According to r2SCAN molecular dynamics, the recoil ejection of Br from the surface of aminated monoclinic HfO2(001), with 3.8 bridging NH2 and 3.8 bridging OH per nm², then modified (NH2 replaced by Br: 2.8 per nm²) (momentum imparted along the outward normal to Br lying 0.15 Å below the uppermost atom and held to the surface by 2 Br-Hf bonds, 1.06 nm² surface cell at 0 K) (remark: not checked against measurements) has an outward E_kin of Br after escape (estimate for 6.313 eV recoil) of 0.42 eV and an outward E_kin of Br after escape (estimate for 7.209 eV recoil) of 1.34 eV.